First-principles data

r2SCAN gives Ti$_{3}$Ni$_{12}$Sn in P4/mmm, #123 a states at the Fermi level of 0.11 per eV per atom. r2SCAN gives CaCuGa6 in P4/mmm a states at the Fermi level of 0.22 per eV per atom. r2SCAN gives PtAu$_{4}$ in I4/m, #87 a states at the Fermi level of 0.30 per eV per atom. r2SCAN predicts that Sr2PdGa10 in I4/mmm has a states at the Fermi level of 0.28 per eV per atom. r2SCAN+rVV10 gives NH$_{4}$Te$_{2}$ in I$\bar{4}$2m, #121 a states at the Fermi level of 0.12 per eV per atom. r2SCAN predicts that Ta$_{13}$Mo$_{3}$ in Amm2, #38 has a states at the Fermi level of 1.09 per eV per atom. r2SCAN gives NpPtPH in P3m1, #156 a states at the Fermi level of 0.29 per eV per atom. r2SCAN gives TiFe$_{2}$Zn in P4/mmm, #123 a states at the Fermi level of 0.57 per eV per atom. r2SCAN gives Ru2TiGe in P4/mmm a states at the Fermi level of 0.043 per eV per atom. r2SCAN gives Pd8Ga2S in C2/m a states at the Fermi level of 0.39 per eV per atom. r2SCAN predicts that ScPtGa5 in P4/mmm has a states at the Fermi level of 0.33 per eV per atom. r2SCAN predicts that La$_{2}$RhGa in P2$_{1}$/m, #11 has a states at the Fermi level of 0.74 per eV per atom.